| crystal | symmetry | system | theory | remark | result |
|---|---|---|---|---|---|
| trigonal tantalum molybdenum nitride Ta3MoN2 | P3m1 | - | AM05 | - | average DOS within approximately ±0.4 eV of the Fermi level 0.512 states/eV per atom |
| tetragonal iridium silicide Ir3Si | I4/mcm | Sc replacing Ir (Sc_Ir) (13-fold site), 1-in-24 replacement | TASK | - | average DOS within approximately ±0.4 eV of the Fermi level 0.517 states/eV per atom |
| Cu | Fm-3m | Sb substituting for Cu, 1 in 27 | r²SCAN+SOC | doubtful | average DOS within approximately ±0.4 eV of the Fermi level 0.314 states/eV per atom |
| rhombohedral Ta4Nb3 intermetallic | R-3m | neutral Ta-site vacancy (V_Ta) (next to 4 Nb and 4 Ta), 28 atoms per supercell | GGA-PBEsol | - | average DOS within approximately ±0.4 eV of the Fermi level 1.236 states/eV per atom |
| Ir2RhTe6 | C2/m, No. 12 | Bi at the Ir position, on 1 of 12 sublattice sites | TM | - | average DOS within approximately ±0.4 eV of the Fermi level 0.348 states/eV per atom |
| orthorhombic manganese iron germanide Mn2FeGe3 | Cmmm | neutral Ge-on-Fe antisite defect (Ge_Fe), 36 atoms per supercell | HSE | - | average DOS within approximately ±0.4 eV of the Fermi level 0.344 states/eV per atom; spin polarization around the Fermi energy 11.89 %; cell spin magnetic moment 46.4 μB; highest spin moment of any atom 3.324 μB |
| tetragonal ReW2Ni12 intermetallic | I4/m | - | GGA-PBEsol | - | average DOS within approximately ±0.4 eV of the Fermi level 0.976 states/eV per atom; Hill shear modulus 115.8 GPa; Hill Young's modulus EH 303.8 GPa; elastic stiffness constant C11 386.9 GPa; elastic stiffness constant C12 194.5 GPa; elastic stiffness constant C13 223.7 GPa |
| orthorhombic ScHf2Al3 intermetallic | Imma | - | GGA-PBEsol | - | average DOS within approximately ±0.4 eV of the Fermi level 0.760 states/eV per atom |
| MAX-phase Ta2GaC | - | Ge replacing C (Ge_C), 1-in-8 replacement | HSE | - | average DOS within approximately ±0.4 eV of the Fermi level 0.327 states/eV per atom |
| Ga2Al2N3P | R3m | neutral N-on-P antisite, 32-atom cell | GGA-PBEsol | - | average DOS within approximately ±0.4 eV of the Fermi level 0.063 states/eV per atom |
| tetragonal calcium palladium nickel arsenide Ca2Pd3NiAs4 | P-4m2 | - | r²SCAN+rVV10 | - | average DOS within approximately ±0.4 eV of the Fermi level 0.484 states/eV per atom |
| cubic zirconium zinc nitride Zr3Zn3N | Fd-3m | Ga replacing Zn (Ga_Zn) (12-fold site), 1-in-12 replacement | vdW-DF-cx | - | average DOS within approximately ±0.4 eV of the Fermi level 0.648 states/eV per atom |
| YScPt2 | Fm-3m | - | SCAN+rVV10 | - | average DOS within approximately ±0.4 eV of the Fermi level 0.514 states/eV per atom |
| trigonal SnSi3C2Ge2 | P3m1 | - | HSE | - | average DOS within approximately ±0.4 eV of the Fermi level 0.065 states/eV per atom |
| tetragonal NiGa5 intermetallic | I4/mcm | Mn replacing Ni (Mn_Ni), 1-in-4 replacement | r²SCAN | doubtful | average DOS within approximately ±0.4 eV of the Fermi level 0.362 states/eV per atom |
| tetragonal Ta3IrRh2 intermetallic | P4/mmm | - | r²SCAN | - | average DOS within approximately ±0.4 eV of the Fermi level 0.731 states/eV per atom |